Computed values

| Formula | Symmetry | Theory | Long-wavelength refractive index | ε∞ | Real part of the complex refractive index at 589 nm | Long-wavelength Δn | Δn(589 nm) | Direct absorption onset at α = 1 μm⁻¹ [eV] |
|---|---|---|---|---|---|---|---|---|
| SrPb3Se4 | I4/mmm | r2SCAN shifted to the HSE06 gap + SOC | 4.00 | 16.0 | 4.58 | 0.322 | 0.393 | 0.48 |